monoclinic Sr2LaYS4 (space group P2/m, monoclinic)
functional: r²SCAN+rVV10
mean Bader effective charge QB of Sr: 1.42 e
mean Bader effective charge QB of La: 1.64 e
mean Bader effective charge QB of Y: 1.84 e
mean Bader effective charge QB of S: -1.58 e

monoclinic CH3N4NaO2 (space group P21/c, monoclinic)
functional: r²SCAN+rVV10
mean Bader effective charge QB of Na: 0.89 e
mean Bader effective charge QB of C: 1.86 e
mean Bader effective charge QB of O: -1.30 e
mean Bader effective charge QB of N: -0.48 e
mean Bader effective charge QB of H: 0.59 e

tetragonal CuZn2MnSe4 (space group I-42m, tetragonal)
functional: DFT (r2SCAN)
mean Bader effective charge QB of Cu: 0.50 e
mean Bader effective charge QB of Zn: 0.82 e
mean Bader effective charge QB of Mn: 1.13 e
mean Bader effective charge QB of Se: -0.82 e

tetragonal Y5MgGa4 (space group P4/mmm, tetragonal)
functional: DFT (r2SCAN)
mean Bader effective charge QB of Y: 1.37 e
mean Bader effective charge QB of Mg: -0.58 e
mean Bader effective charge QB of Ga: -1.57 e

orthorhombic CaVO3 (space group Pnma)
functional: r²SCAN+U
mean Bader effective charge QB of Ca: 1.61 e
mean Bader effective charge QB of V: 2.21 e
mean Bader effective charge QB of O: -1.27 e

monoclinic Rb3AlF6 (space group C2/m, monoclinic)
functional: DFT (r2SCAN)
mean Bader effective charge QB of Rb: 0.91 e
mean Bader effective charge QB of Al: 2.63 e
mean Bader effective charge QB of F: -0.89 e

YZnGe (space group P-6m2)
functional: DFT (r2SCAN)
mean Bader effective charge QB of Y: 1.68 e
mean Bader effective charge QB of Zn: -0.46 e
mean Bader effective charge QB of Ge: -1.22 e

tetragonal Ti2Ni2Zn (space group P4/mbm, tetragonal)
functional: DFT (r2SCAN)
mean Bader effective charge QB of Ti: 1.37 e
mean Bader effective charge QB of Ni: -1.22 e
mean Bader effective charge QB of Zn: -0.30 e

monoclinic Cs3MoS3 (space group C2/m, monoclinic)
functional: r²SCAN+rVV10
mean Bader effective charge QB of Cs: 0.79 e
mean Bader effective charge QB of Mo: 1.07 e
mean Bader effective charge QB of S: -1.15 e

tetragonal La2NiGa7 (space group P4mm, tetragonal)
functional: DFT (r2SCAN)
mean Bader effective charge QB of La: 1.46 e
mean Bader effective charge QB of Ni: -0.70 e
mean Bader effective charge QB of Ga: -0.32 e

tetragonal Nd2BiN (space group P4/nmm, tetragonal)
functional: r²SCAN+rVV10
mean Bader effective charge QB of Nd: 1.70 e
mean Bader effective charge QB of Bi: -1.60 e
mean Bader effective charge QB of N: -1.81 e

hexagonal HfCu2Zn3 (space group P6/mmm, hexagonal)
functional: DFT (r2SCAN)
mean Bader effective charge QB of Hf: 1.60 e
mean Bader effective charge QB of Cu: -0.54 e
mean Bader effective charge QB of Zn: -0.17 e